DFT results

Within MACE-MPA-0 (machine-learned potential), Sc₄As₃Se (space group No. 65) is found to have a cell volume per atom of 21 A^3/atom. Within evGW0@r2SCAN, Ga5C3N (space group P63mc) is found to have a computed direct band gap of 1.359 eV. CsMg₄PAs₂ (space group No. 123) (under biaxial strain of -2% in the (100) plane) was studied in DFT (PBEsol), where its strain energy equals 4.631 meV atom⁻¹ and its average in-plane normal stress (+ tensile, − compressive) equals -1.497 GPa. Within optB88-vdW, GeIBr2 (space group C2/m) (remark: without LO-TO splitting) is found to have a top zone-centre optical mode of 290 cm^-1. Within r2SCAN+rVV10+SOC, Ba₃Ca₂SnS₆ (space group No. 5) (remark: doubtful) is found to have a hole eff. mass (directional harmonic avg.) of 1.114 m₀. HgSbP (space group No. 8) (+0.8% [010] uniaxial strain) was studied in rVV10, where its N(E) within ~0.2 eV of E_F equals 0.138 states/eV per atom, its strain energy equals 0.260 meV atom⁻¹ and its uniaxial stress (tension positive) equals 0.301 GPa. SnSi₂ (space group No. 74) (under biaxial strain of -0.75% in the (001) plane) was studied in DFT (PBEsol), where its cell volume per atom equals 24 A^3/atom. Al₃PAs₂ (space group No. 186) was studied in DFT (PBEsol), where its lowest ω_opt(Γ) (< 0 if imaginary) equals 44.93 cm^-1, its ⟨ε_∞⟩ equals 9.119, its direction-averaged lattice contribution to the thermal conductivity at 300 K equals 39.57 W m-1 K-1, its κ_L perpendicular to c at 300 K equals 45.04 W m-1 K-1, its κ_ph ∥ c at 300 K equals 28.63 W m-1 K-1 and its average lattice thermal conductivity of the isotopically pure crystal at 300 K equals 39.57 W m-1 K-1. Within HSE06 hybrid DFT, TaSi₄C₅ (space group No. 156) is found to have a computed bandgap of 0.0 eV. HfTeSe (space group No. 12) (pressurized to 6 GPa) was studied in DFT-LDA, where its cell volume per atom equals 23 A^3/atom. Within PET-OMAD-S (machine-learned potential), Hg₃Zn₄Te₇ (space group No. 119) is found to have an elastic stiffness constant C44 of 24.39 GPa, a VRH Poisson's ratio of 0.336, an aggregate compressional wave velocity V_P of 3.154 km s⁻¹, a polycrystalline shear wave velocity of 1.568 km s⁻¹ and a Debye temperature from elastic constants of 167.3 K. K₂LiAs (space group No. 160) (keeping the K₂LiSb lattice) was studied in revPBE0, where its computed bandgap equals 1.5 eV. Within r2SCAN meta-GGA, Ga₃B₄P₇ (space group No. 119) (remark: without LO-TO splitting) is found to have a top zone-centre optical mode of 718 cm^-1. NaZrO₃ (space group No. 12) was studied in HSE06 hybrid DFT, where its formation enthalpy equals -2.6 eV per atom. Within rMS-RPBEl, W₂Ru₂CuAl₃ (space group No. 99) is found to have a N(E) within ~0.2 eV of E_F of 0.623 states/eV per atom. Within r2SCAN meta-GGA, Au₂Ag₈InSb (space group No. 12) (pressurized to 2.5 GPa) (remark: without LO-TO splitting) is found to have a top zone-centre optical mode of 163 cm^-1.